First-principles data

| Compound | Symmetry | Case | Functional | Average volume per atom [Å^3/atom] |
|---|---|---|---|---|
| orthorhombic Ag4Au5Pd | Cmmm | - | WC | 16.7 |
| tetragonal NiOs2PdSn4Ta4 | I-4 | (001) plane strained biaxially by +1.5% | HSE | 19.6 |